First-principles data

We ran vdW-DF3-opt2 on CaY2Te8Se2 (space group P-4m2) and found that its formation enthalpy is -0.89 eV per atom. We ran r2SCAN on Ti3TcZn (space group I4mm) and found that its formation enthalpy is -0.35 eV per atom. We ran r2SCAN+U on TlV3O8 (space group P21/m) and found that its formation enthalpy is -2.18 eV per atom. We ran r2SCAN on BaMo3N6 (space group P-62m) and found that its formation enthalpy is -0.39 eV per atom. When Hf3Ni3Bi3Sb (space group R3c) is calculated with r2SCAN+rVV10, the formation enthalpy is -0.36 eV per atom. When Na2SnBi3 (space group Pmn21) is calculated with r2SCAN+rVV10, the formation enthalpy is -0.18 eV per atom. When NaCuAl2Te4 (space group Pc) is calculated with r2SCAN+rVV10, the formation enthalpy is -0.55 eV per atom. We ran r2SCAN+rVV10 on zinc phosphorus triselenide (space group R-3) and found that its formation enthalpy is -0.38 eV per atom.